First-principles data

At the DFT-PBEsol level, a sheet of Sc4NOCl4 (remark: doubtful) shows a work function of 4.35 eV.
At the r2SCAN+D3(BJ) level, AuO2F6 (P-1) (-3% uniaxial strain along [100], other dimensions held) (remark: doubtful: the average over energy may be far from the value at the Fermi level itself, and can even change the other way) shows a density of states within about 0.2 eV of the Fermi energy of 0.671 states/eV per atom.